First-principles data

Compound	Case	Theory	Total magnetic moment per atom [μB/atom]
tetragonal MoO2	optimized at 5 GPa from an initial P-421m cell	PBE	0.66